Simulation summary

crystal, symmetry, functional, remark, result
tetragonal intermetallic MnAl₃, "I4/mmm, No. 139", r2SCAN, -, highest magnetic moment on any atom 2.90 μB; saturation magnetization 0.00 T; magnitude of the spin polarization at the Fermi level 0.00 %; ferromagnetic stabilization energy relative to the lowest competing magnetic order -39 meV per magnetic atom
CrHf14ZrO32, P1, r2SCAN, the magnetic order is undecided, highest magnetic moment on any atom 1.76 μB; saturation magnetization 0.04 T; ferromagnetic stabilization energy relative to the lowest competing magnetic order 0.0 meV per magnetic atom
triclinic Zn₇ReO₈(O₂)₄, "P1, No. 1", r2SCAN, the magnetic order is undecided, highest magnetic moment on any atom 0.58 μB; saturation magnetization 0.04 T
LaVSb3, Pbcm, r2SCAN+rVV10, -, highest magnetic moment on any atom 2.05 μB; saturation magnetization 0.00 T; magnitude of the spin polarization at the Fermi level 0.00 %; ferromagnetic stabilization energy relative to the lowest competing magnetic order -72 meV per magnetic atom